Computed values

When AgAlF8 in C2/m (no spin) is calculated with r2SCAN+rVV10, the formation energy is -1.99 eV/atom.

We ran r²SCAN on the (100) face of distorted-rutile NbO2 in I4_1/a, no. 88 and found that its adsorption energy of whole CH4 in r2SCAN is -0.22 eV.

When the (010) face of CaYMgTaO6 in Pc, no. 7 (against: SiC) is calculated with r²SCAN (remark: about 0.4 eV more on a face of like energy), the semilocal ionisation energy is 7.03 eV and the semilocal electron affinity is 2.11 eV.

When Na2FeAlO4 in I-4 is calculated with r2SCAN+U, the volume is 12.8 Å³/atom.

We ran r²SCAN on Ni3Pt2 in P4mm, no. 99 and found that its net magnetic moment is 0.65 μB/atom.

We ran r²SCAN on PrCuO2 in R-3m, no. 166 and found that its shear modulus is 27 GPa and its Young's modulus is 76 GPa.

We ran a hydrogen-like model (on r2SCAN's band mass) on N vacancy in Li4MgZn3N4 in P-43m (remark: a hydrogen-like estimate) and found that its defect's donor level by HSE06, below the conduction-band bottom is 0.02 eV.

In the lab, ThN (Fm-3m) shows a density of 11.9 g/cm³ and a cohesive energy of 1426 kJ/mol (heats of formation). We ran r2SCAN+rVV10 on rock salt ThN in Fm-3m, no. 225 and found that its density is 11.93 g/cm³, its cohesive energy is 7.37 eV/atom and its states at Fermi level is 0.503 per eV per atom.

We ran HSE06 on Ba8Ru7O24 in P-3m1, no. 164 and found that its calculated least direct gap is 1.55 eV.

When RbBa2PCl2 in P-3m1, no. 164 is calculated with r2SCAN+rVV10, the formation energy is -2.09 eV/atom.

When NdCu3Ni4O12 in Immm is calculated with r²SCAN (remark: the crystal is unstable), the energy to give off O2 is -2.95 eV per molecule.

When Ba3Sc2O5Cl2 in I4/mmm, no. 139 is calculated with an estimate of Ce³⁺'s light (r2SCAN+U ΔSCF and a learned potential's force constants, scaled to measurement), the estimated energy of Ce³⁺'s 5d-4f emission is 2.75 eV.

We ran r²SCAN on K2BaAu4 in Immm, no. 71 and found that its net magnetic moment is 0.00 μB/atom.

When CuCrO4 in Cmcm, no. 63 is calculated with r2SCAN+U, the net magnetic moment is 0.00 μB/atom.

We ran DD-RSH-CAM with spin-orbit coupling on Li2HgSiO4 in I-42m, no. 121 and found that its calculated band gap is 4.19 eV.

We ran HSE06 on MnTiO4 in Cmmm and found that its volume is 9.7 Å³/atom.

When the (201) face of PtGe3O8 in C2/m, no. 12 is calculated with PBEsol, the surface energy is 1.29 J/m2.

When ordered LiGa0.8Al2.2O2N2 in Pmc2_1, no. 26 is calculated with HSE06, the formation energy is -1.97 eV/atom.

We ran r2SCAN+rVV10 on LiCoGa2 in Fm-3m, no. 225 and found that its shear modulus is 58 GPa and its Young's modulus is 149 GPa.

We ran r²SCAN on the (110) face of Li8Sr in I4/mmm, no. 139 and found that its work function is 2.65 eV.

We ran r2SCAN+rVV10 on LiMg2(OH)2F3 in P3m1 and found that its net magnetic moment is 0.00 μB/atom.

When Sr2Y2HfCO2N2 in I4/mmm is calculated with r²SCAN, the net magnetic moment is 0.00 μB/atom.

We ran r²SCAN on the (100) face of AgNi4O8 in I4/m, no. 87 and found that its surface energy is 0.94 J/m2.

We ran r²SCAN on Ac4GeSe3 in I4/mmm, no. 139 and found that its density is 7.76 g/cm³, its energy above competing phases is -3 meV/atom, its cohesive energy is 5.13 eV/atom and its states at Fermi level is 0.38 per eV per atom.